With r2SCAN, we obtain for Hf2 Ir1 Mn3 [R$\bar{3}$m] a d ln M/d ln V of 1.40 and a bulk modulus of 138 GPa.
Calculations on Al3 Zn1 Zr12 [P4/mmm] with r2SCAN yield an ε′(633 nm) of -1.5 and a dielectric loss factor ε″ at 633 nm wavelength of 21.
With r²SCAN+U, we obtain for Sr3Cr2HfO9 [C2] a VB1–VB2 splitting in the spin channel of the VBM of 0.03 eV.
Calculations on F6 Mg1 Re1 [R$\bar{3}$] with r2SCAN yield an energy above the hull (EAH) of 0.0 meV/atom, a cohesive energy of 4.72 eV atom⁻¹, a crystal density of 5.13 g/cc and an E$_{form}$ (SOC) of -2.898 eV atom⁻¹.
Calculations on Co1 In2 Sc5 [Pbam] with r2SCAN yield a maximum sphere-projected spin moment of 1.59 μB, an average spin splitting in the highest 1 eV of occupied states of 0.038 eV, an avg. spin splitting (CBM to CBM + 1 eV) of 0.026 eV, a largest transport spin polarization of 12 % and an E(best non-AM order) − E(best AM order) of -0.7 meV per magnetic atom.
Calculations on Ga4 Rh2 Ru1 Sr1 [R$\bar{3}$m] with r2SCAN yield a reflectivity (450 nm) of 43 %, a reflectivity (550 nm) of 51 %, a reflectivity (633 nm) of 50 % and a reflectivity (650 nm) of 49 %.
Calculations on Cu1 Rh1 Sb2 Sr1 [P4/nmm] with r2SCAN yield a 5p-projected electron count per Sb site in the occupied bands of 3.8 and a Sb 5p-band center vs. E$_F$ (occupied states) of -3.57 eV.
Calculations on Co4 Pt3 [I4/mmm] with r2SCAN yield a d ln M/d ln V of 0.44 and a bulk modulus of 226 GPa.
With r²SCAN+rVV10, we obtain for C13H13AgN4O3S [P-1] an average electron effective mass of 6.40 mₑ.
With r²SCAN+rVV10 shifted to the HSE06 gap, we obtain for C$_7$H$_4$Ag$_2$O$_6$S [C2/c] a static refractive index n(0) of 1.88, a high-frequency relative permittivity of 3.55, a refractive index at 589 nm of 1.93, a Δn (long-wavelength limit) of 0.192, a birefringence Δn at 589 nm of 0.222 and an Abbe coefficient of 24.
Calculations on La2 Mg1 Si2 [P4/mbm] with r2SCAN yield an ε″ (interband, 0.5 eV) of 14, an ε″ (interband, 0.75 eV) of 14, an ε″ (interband, 1 eV) of 13, an ε″ (interband, 1.25 eV) of 15, an ε″ (interband, 1.5 eV) of 18 and an ε″ (interband, 2 eV) of 24.
With r²SCAN+U, we obtain for Br6 K1 Pu1 [R$\bar{3}$] a computed energy band gap of 0.86 eV.
Calculations on Fr3Rb2Br5 [C2/m] with r²SCAN+rVV10 yield a 4p-projected electron count per Rb site in the occupied bands of 6.0, a band center ε_4p − E$_{VBM}$ of occupied Rb states of -8.77 eV, a 4p-projected electron count per Br site in the occupied bands of 5.8 and a band center ε_4p − E$_{VBM}$ of occupied Br states of -0.31 eV.
With r²SCAN+rVV10, we obtain for Bi6 Y5 Zr1 [C2/m] an ε″ (interband, 3 eV) of 13 and an ε″ (interband, 5 eV) of 9.1.
With HSE06, we obtain for Sr2Mo2O5N [Pmmm] a computed energy band gap of 0.00 eV.
Calculations on Ga2 Rh1 [Cmcm] with r2SCAN yield a computed energy band gap of 0.00 eV.
Calculations on Sc5 Te6 [C2/m] with r²SCAN+rVV10 yield a computed E$_g$^SOC of 0.00 eV.
Calculations on Br2 V1 [R$\bar{3}$m] with r²SCAN+U+rVV10 yield an electric field gradient V$_{zz}$ at V of -0.123 ×10²¹ V/m², an EFG asymmetry parameter η at the V site of 0.25, a magnitude of e²qQ/h at the V site of 0.155 MHz, a maximum vanadium nuclear quadrupole resonance (NQR) frequency of 0.033 MHz, an electric field gradient V$_{zz}$ at Br of -2.80 ×10²¹ V/m² and an EFG asymmetry parameter η at the Br site of 0.33.
With r2SCAN, we obtain for Zr3Rh2Au3 [P-62m] an unscreened free-carrier plasma energy ħω_p of 3.52 eV, a minimum principal-axis bare plasma energy ħω_p,min of 2.87 eV, a lowest plasmon energy of 11.87 eV, a LSPR quality factor −ε′/ε″ (λ = 633 nm) of 0.17, a total solar absorptance of an opaque surface of 43 % and a daylight transmittance of a 10 nm film of 32 %.
Calculations on F6 Fe1 Ga1 Li1 [P4$_2$nm] with r²SCAN+U shifted to the HSE06 gap yield an energy at which direct absorption first reaches 1 per micrometre of 6.55 eV, a computed onset–gap separation (E$_{onset}$ − E$_{gap}$) of 2.67 eV, an energy at which direct absorption first reaches 10 per micrometre of 8.11 eV, a direct absorption coefficient at 589 nm of 0.00 per μm and an ideal solar cell efficiency η (thickness L = 0.5 μm, direct absorption) of 0.0 %.
Calculations on Sc3SbN2 [P63/mmc] with r2SCAN yield a 2p-projected electron count per N site in the occupied bands of 4.2 and a N 2p-band center vs. E$_F$ (occupied states) of -4.30 eV.
Calculations on Ba2BiAlO6 [Fm-3m] with r2SCAN yield a Pugh ratio (K/G) of 1.56, a v$_l$ of 6.01 km s⁻¹, a transverse speed of sound of 3.53 km s⁻¹, a mean acoustic wave velocity of 3.91 km s⁻¹, a θ$_D$ of 490 K and a minimum lattice thermal conductivity κ$_{min}$ of 1.3 W m-1 K-1.
Calculations on Be1 Te2 Zn1 [P$\bar{4}$m2] with r²SCAN+rVV10 yield a magnitude of e²qQ/h at the Be site of 0.080 MHz, a maximum beryllium nuclear quadrupole resonance (NQR) frequency of 0.040 MHz, an electric field gradient V$_{zz}$ at Te of -2.43 ×10²¹ V/m² and an EFG asymmetry parameter η at the Te site of 0.16.
Calculations on Al3 La3 Ni1 Si2 [P$\bar{6}$2m] with r2SCAN yield a ρλ along the worst axis of 34.2 ×10⁻¹⁶ Ω m².